First-principles data

a-Si₃N₄ surface bearing 4.3 NH₂ groups and 4.3 NH groups per nm², reaction N-H* + Hf(NMe2)4 → N-Hf(NMe2)3* + HNMe2 (Hf(NMe2)4 = tetrakis(dimethylamido)hafnium) at a full inhibitor layer of (3-aminopropyl)triethoxysilane (bound by APTES → SiC9H22NO3* + H*; 1.7 per nm²), less one molecule per cell,, 1.16 nm² cell, gas at 10 Pa by transition-state theory on r2SCAN+rVV10 (remark: not checked against measurements; its edge-sharing tetrahedra may be unusually reactive; one patch of a glass that a learned potential made; the slab has a lower form; with estimated vibrations) -> Arrhenius activation energy of the reaction from the adsorbed state (250 °C) 0.31 eV, log10 of the prefactor of the reaction from the adsorbed state in s⁻¹ (250 °C) 13.1, log10 of the rate constant of the reaction from the adsorbed state in s⁻¹ (250 °C) 10.1, log10 of the reverse rate constant in s⁻¹ (250 °C) 10.8, log10 of the reaction probability per collision (250 °C) -5.2
clean W(110) surface, reaction [C6H6N]* + Hf(MeCp)2Me2 → Me* + [C6H6N]Hf(MeCp)2Me* (Hf(MeCp)2Me2 = dimethylbis(methylcyclopentadienyl)hafnium) at a full inhibitor layer of aniline (bound by aniline → C6H6N* + ½ H2; 2.7 per nm²), 1.48 nm² cell, gas at 10 Pa by transition-state theory on rev-vdW-DF2//r2SCAN+rVV10 (remark: not checked against measurements; with estimated vibrations) -> Arrhenius activation energy of the reaction from the adsorbed state (250 °C) 0.78 eV, log10 of the rate constant of the reaction from the adsorbed state in s⁻¹ (250 °C) 3.8, log10 of the reverse rate constant in s⁻¹ (250 °C) 2.5, log10 of the forward rate per site in s⁻¹, ignoring the reverse reaction (250 °C) -4.3
clean Ru(0001) surface, reaction Ru(acac)3 → Ru(acac)2* + acac* (Ru(acac)3 = tris(acetylacetonato)ruthenium) at a full inhibitor layer of (dimethylamino)trimethylsilane (bound by SiMe3(NMe2) → SiC5H14N* + ½ H2; 1.9 per nm²), less one molecule per cell,, 1.57 nm² cell, gas at 10 Pa by transition-state theory on optB88-vdW//r2SCAN+rVV10 (remark: not checked against measurements; with estimated vibrations) -> Arrhenius activation energy of the reaction from the adsorbed state (250 °C) 0.41 eV, log10 of the rate constant of the reaction from the adsorbed state in s⁻¹ (250 °C) 9.1, log10 of the reverse rate constant in s⁻¹ (250 °C) -1.5, log10 of the forward rate per site in s⁻¹, ignoring the reverse reaction (250 °C) 1.6
bare Cu(111), reaction SiH(NMe2)3 → Si(NMe2)3* + H* (SiH(NMe2)3 = tris(dimethylamino)silane) at a full inhibitor layer of butanethiol (bound by BuSH → C4H9S* + ½ H2; 6.1 per nm²), less one molecule per cell,, 1.48 nm² cell, gas at 10 Pa by transition-state theory on r2SCAN+rVV10 (remark: not checked against measurements; a surface atom is drawn up, over an unknown barrier; from a constrained structure, not a true saddle; with estimated vibrations) -> Arrhenius activation energy of the reaction from the adsorbed state (250 °C) 3.28 eV, log10 of the prefactor of the reaction from the adsorbed state in s⁻¹ (250 °C) 12.1, log10 of the rate constant of the reaction from the adsorbed state in s⁻¹ (250 °C) -19.5, log10 of the reaction probability per collision (250 °C) -34.1